Simulation summary

Within r2SCAN+rVV10, CaCuO2 (space group #123) is found to have an electronic density of states near the Fermi level (within about 0.4 eV) of 0.170 states/eV per atom.
Within r²SCAN, the neutral N interstitial in Rh2Pt9Au (space group #123) (24-atom supercell) is found to have an electronic density of states near the Fermi level (within about 0.4 eV) of 1.239 states/eV per atom.
A neutral Ge-on-Si antisite (site 2 of 3) in Co2Ni2Si3Ge5 (space group #8) (36-atom supercell) was studied in HISS, where its electronic density of states near the Fermi level (within about 0.4 eV) equals 0.175 states/eV per atom.
Ge4Sn3Si3C6 (space group #8) was studied in r²SCAN, where its electronic density of states near the Fermi level (within about 0.4 eV) equals 0.078 states/eV per atom and its Ge2Si3C3–Ge2Sn3C3 mixing energy (Pm endmembers as reference) equals 27.92 meV atom⁻¹.
Within r²SCAN, the neutral Pt vacancy (site 3 of 3) in RhPt5In2 (space group #55) (32-atom supercell) is found to have an electronic density of states near the Fermi level (within about 0.4 eV) of 0.744 states/eV per atom.
Within HSEsol, the neutral Ir vacancy (site 1 of 4) in ScTi2Ir9 (space group #123) (48-atom supercell) is found to have an electronic density of states near the Fermi level (within about 0.4 eV) of 0.630 states/eV per atom.
A neutral Sn-on-Fe antisite in Sr3Fe2SnO9 (space group P-3) (45-atom cell) was studied in r²SCAN, where its electronic density of states near the Fermi level (within about 0.4 eV) equals 0.064 states/eV per atom, its spin polarisation near the Fermi level equals 91.08 %, its total spin magnetic moment of the cell equals 20 μB and its maximum site-projected spin moment equals 3.369 μB.
Within HSE06, B2 TiRu (space group Pm-3m) is found to have an electronic density of states near the Fermi level (within about 0.4 eV) of 0.159 states/eV per atom.
A substitutional Cd impurity at the Ga site in SrMgZnGa2 (space group #119) (substituted fraction x = 1/10) was studied in r2SCAN+SOC, where its electronic density of states near the Fermi level (within about 0.4 eV) equals 0.414 states/eV per atom.
Within r2SCAN+SOC, Y3ZrRh4 (space group #123) is found to have an electronic density of states near the Fermi level (within about 0.4 eV) of 0.551 states/eV per atom.
ZrFe5Ga7 (space group #5) was studied in HISS, where its electronic density of states near the Fermi level (within about 0.4 eV) equals 0.258 states/eV per atom, its spin polarisation near the Fermi level equals -17.58 % and its maximum site-projected spin moment equals 3.058 μB.
A substitutional Zn impurity at the Pd site (site 2 of 5) in MnPd14Ga (space group #123) (substituted fraction x = 1/28) was studied in AM05, where its electronic density of states near the Fermi level (within about 0.4 eV) equals 1.092 states/eV per atom, its spin polarisation near the Fermi level equals 0.10 % and its maximum site-projected spin moment equals 3.820 μB.
A substitutional Fe impurity at the Co site in YTi2Co2 (space group #139) (substituted fraction x = 1/10) was studied in rMS-RPBEl, where its electronic density of states near the Fermi level (within about 0.4 eV) equals 0.852 states/eV per atom.
Ba2Ir2Al7In (space group #10) was studied in r²SCAN (remark: doubtful), where its electronic density of states near the Fermi level (within about 0.4 eV) equals 0.301 states/eV per atom.
Within HSE06, a substitutional O impurity at the C site (next to 2 Hf and 4 Ti) in Ti3Hf2C2N3 (space group #5) (substituted fraction x = 1/10) is found to have an electronic density of states near the Fermi level (within about 0.4 eV) of 0.285 states/eV per atom.
A substitutional Si impurity at the Al site (5-fold site) in La2Ag2Al3 (space group #12) (substituted fraction x = 1/12) was studied in HSE06, where its electronic density of states near the Fermi level (within about 0.4 eV) equals 0.479 states/eV per atom.
Zr substituting for Pt (10-fold site) in Pt3Ge2 (space group Cmcm) (1 in 18) was studied in HSE06, where its electronic density of states near the Fermi level (within about 0.4 eV) equals 0.274 states/eV per atom.
Within HSE06, VNiGa (space group #187) is found to have an electronic density of states near the Fermi level (within about 0.4 eV) of 0.541 states/eV per atom.
Within r²SCAN, Ti2Ni9Sb (space group #123) is found to have an electronic density of states near the Fermi level (within about 0.4 eV) of 0.472 states/eV per atom.
CdCuSi2P4 (space group I-4) was studied in r²SCAN, where its electronic density of states near the Fermi level (within about 0.4 eV) equals 0.451 states/eV per atom, its modulus of rigidity (Hill average) equals 31.32 GPa, its modulus of elasticity (Hill average) equals 84.20 GPa, its CuSiP2–CdSiP2 mixing energy (I-42d endmembers as reference) equals 38.49 meV atom⁻¹, its VRH Poisson's ratio equals 0.344 and its longitudinal wave velocity of the polycrystalline aggregate equals 5.891 km s⁻¹.
Within HSE06+D3(BJ), a neutral Al vacancy in AlSbSe4 (space group C2/m) (36-atom cell) is found to have an electronic density of states near the Fermi level (within about 0.4 eV) of 0.150 states/eV per atom.
A neutral Ir vacancy in IrCuO4 (space group I41md) (24-atom cell) was studied in v2-sregTM, where its electronic density of states near the Fermi level (within about 0.4 eV) equals 0.615 states/eV per atom.
A substitutional Sn impurity at the Nb site in diniobium carbide (Nb2C) (space group #164) (substituted fraction x = 1/18) was studied in HSE06, where its electronic density of states near the Fermi level (within about 0.4 eV) equals 0.280 states/eV per atom.
A Zn substitutional (site 2 of 2) in 4H-silver (substituted fraction x = 1/36) was studied in r²SCAN, where its electronic density of states near the Fermi level (within about 0.4 eV) equals 0.241 states/eV per atom.
A neutral Mg-on-Sn antisite (site 1 of 2) in MgSn2HgSe4 (space group #10) (32-atom supercell) was studied in PBEsol, where its electronic density of states near the Fermi level (within about 0.4 eV) equals 0.191 states/eV per atom.
A substitutional Sn impurity at the Ti site (site 3 of 3) in Ti2Se3 (space group #148) (x_Sn = 25%) was studied in mBEEF (remark: doubtful: the average over energy may be far from the value at the Fermi level itself, and can even change the other way), where its electronic density of states near the Fermi level (within about 0.4 eV) equals 0.597 states/eV per atom.
AlB2-type zirconium diboride (space group #191) was studied in r²SCAN, where its electronic density of states near the Fermi level (within about 0.4 eV) equals 0.098 states/eV per atom.
Y6BS5 (space group #12) was studied in r2SCAN+SOC, where its electronic density of states near the Fermi level (within about 0.4 eV) equals 0.327 states/eV per atom.
Within r²SCAN, a neutral Pt vacancy (site 3 of 4) in Pt4SSe6Te (space group Cm) (24-atom cell) is found to have an electronic density of states near the Fermi level (within about 0.4 eV) of 0.452 states/eV per atom.
Within PBEsol, YSc5S6 (space group #12) is found to have an electronic density of states near the Fermi level (within about 0.4 eV) of 0.515 states/eV per atom.
Within LAK, YbPd2Pt (space group P4/mmm) is found to have an electronic density of states near the Fermi level (within about 0.4 eV) of 0.738 states/eV per atom.
Cu substituting for Ga in CaRh3GaGe (space group P-6m2) (1 in 6) was studied in r2SCAN+rVV10, where its electronic density of states near the Fermi level (within about 0.4 eV) equals 0.483 states/eV per atom.